Simulation summary

clean W(110), reaction AlEt3 → C6H14Al* + H* (by C-H scission; AlEt3 = triethylaluminium) at a full inhibitor layer of butanethiol (bound by BuSH → C4H9S* + ½ H2; 6.1 per nm²), cell footprint 1.48 nm², gas pressure set to 10 Pa by transition-state theory on r2SCAN+rVV10 (remark: not checked against measurements; from a constrained structure, not a true saddle; with estimated vibrations) → Arrhenius Ea of the reaction from the adsorbed state at 250 °C 3.52 eV, log10 of the prefactor of the reaction from the adsorbed state in s⁻¹ at 250 °C 10.1, log k (base 10, k in s⁻¹) for the surface reaction from the adsorbed state at 250 °C -23.8, log10 of the reactive sticking probability at 250 °C -37.4
bare TiN(100), reaction MoCl5 → MoCl4* + Cl* at a full inhibitor layer of diethyl disulfide (bound by Et2S2 → 2 C2H5S*; 2.8 per nm²), 1.78 nm² cell, gas at 10 Pa by transition-state theory on optB88-vdW//r2SCAN+rVV10 (remark: not checked against measurements; from a constrained structure, not a true saddle; its electronic state is in doubt; the adsorbed precursor is ionized, so this holds only at about one per cell; the top may be a constrained point on the way into the layer; with estimated vibrations) → Arrhenius Ea of the reaction from the adsorbed state at 400 °C 0.67 eV, log k (base 10, k in s⁻¹) for the surface reaction from the adsorbed state at 400 °C 7.1, log10 of the forward rate per site in s⁻¹ at 400 °C, ignoring the reverse reaction 3.8
HfO2(-111) (monoclinic, hydroxylated, terminal OH 2.3/nm², bridging OH 2.3/nm²), reaction O-H* + RuCp2 → O-Ru(C5H5)* + CpH (RuCp2 = bis(cyclopentadienyl)ruthenium), cell footprint 1.31 nm², gas pressure set to 10 Pa by transition-state theory on optB88-vdW//r2SCAN+rVV10 (remark: r2SCAN+rVV10 missed its lab check on sticking probabilities; the reference surface relaxed to a lower form) → Arrhenius Ea of the reaction from the adsorbed state at 250 °C 1.68 eV, log k (base 10, k in s⁻¹) for the surface reaction from the adsorbed state at 250 °C -4.1, lg(k_rev/s⁻¹), T = 250 °C 9.4, log10 of the reactive sticking probability at 250 °C -13.5
methylated amorphous SiO2 (a model of SiOCH), with 2.8 Si-CH3 and 1.4 OH per nm², reaction CCTBA → Co2(CO)5(C6H10)* + CO (CCTBA = dicobalt hexacarbonyl tert-butylacetylene), 1.45 nm² cell, gas at 10 Pa by transition-state theory on r2SCAN+rVV10 (remark: this method missed its lab check on sticking probabilities; from a constrained structure, not a true saddle; one patch of a glass that a learned potential made; the slab may have a lower form; with estimated vibrations) → Arrhenius Ea of the reaction from the adsorbed state at 250 °C 1.64 eV, log10 of the prefactor of the reaction from the adsorbed state in s⁻¹ at 250 °C 11.4, log k (base 10, k in s⁻¹) for the surface reaction from the adsorbed state at 250 °C -4.4, log10 of the reactive sticking probability at 250 °C -16.8